DFT results

* an O vacancy near the interface of orthorhombic Hf0.5Zr0.5O2(100) on amorphous SiO2, 5.8 Å into the amorphous SiO2 from interface 2, at a site bonded to 2 Si: DFT-r2SCAN (remark: one site in one model; the same calculation in HSE06 missed its lab check) CTL (+2/0) relative to the o-Hf$_{0.5}$Zr$_{0.5}$O$_{2}$ VBM 0.32 eV